Calculated properties

Crystal & Symmetry & Case & Method & Remark & Result & observed \\
\hline
LaLuO3 & P3m1 & (11-20) surface, 7.5 Å film & DFT (PBEsol) & - & electron affinity (EA) 1.28 eV & - \\
(001)-oriented Na$_{2}$Be$_{2}$O$_{3}$ surface & P2$_{1}$/c & 4.9 Å film & r2SCAN meta-GGA & - & surface energy γ 0.89 J/m2 & - \\
CsNiCl$_{3}$ (cesium nickel chloride) & P6$_{3}$/mmc & (11-20) facet, 7.1 Å film & DFT (PBEsol) & - & surface energy γ 0.17 J/m2 & - \\
SrPbHf$_{2}$O$_{6}$ & I-42m & vanadium on the hafnium site, 1 in 8 & DFT (PBEsol) & - & lattice parameter a 5.692 Å; unit-cell parameter c 8.242 Å; average bond length at the dopant site (6 nearest neighbors) 1.961 Å; volume change per atom -1.974 % & - \\
(010)-oriented SnGeSb$_{2}$Te$_{5}$ surface & Cm & 12.2 Å film & r2SCAN+rVV10 & - & ionization potential (IP) 4.58 eV & - \\
Ga2SeS & R3m & sheet, 2 layers & r2SCAN+D3(BJ) & doubtful & electron affinity (EA) 4.06 eV & - \\
VGeSi & F222 & (110) surface, 6.1 Å film & DFT (PBE) & - & surface energy γ 1.43 J/m2 & - \\
ordered PdGe$_{0.125}$Si$_{0.875}$ & Pm & - & PET-MAD-S 1.6 (machine-learned potential) & - & polycrystalline shear modulus in the Voigt-Reuss-Hill approximation 62.23 GPa; E$_{VRH}$ 163.1 GPa; max. Γ phonon freq. (computed cell) 363.7 cm-1 & - \\
(0001)-oriented α-quartz silica surface & - & 9.1 Å film & DFT (PBEsol) & - & average nearest-neighbor distance ⟨d$_{NN}$⟩ 1.603 Å; film thickness (nucleus to nucleus) 8.180 Å; smallest interatomic separation 1.529 Å & - \\
Si (silicon) & - & (111) facet, 9.4 Å film, hydrogen-capped & DFT (PBE) & - & computed bandgap 1.14 eV & bulk Si (Fd-3m): band gap = 1.1 eV (bulk) \\
In$_{3}$GaTeSe$_{3}$ & Cm & - & PBEsol+D3(BJ) & doubtful: the gap is so narrow that the bands may be inverted & m$_{e}$* 0.06 mₑ & - \\
AlOCl & Pmmn & sheet, 2 layers & r2SCAN+D3(BJ) & - & average nearest-neighbor distance ⟨d$_{NN}$⟩ 2.001 Å; thickness t measured between outermost atomic centres 12.75 Å; mean layer spacing 7.769 Å & - \\